Calculated properties

crystal & symmetry & method & remark & mixing energy relative to Sn2Ge5Se5Te2 and Pb2Ge5Se5Te2 in the Imm2 structure [meV per atom] \\
\hline
PbSnGe5Se5Te2 & Imm2, #44 & SCAN+rVV10 & doubtful: it includes the strain energy of another functional's geometry & 0.401 \\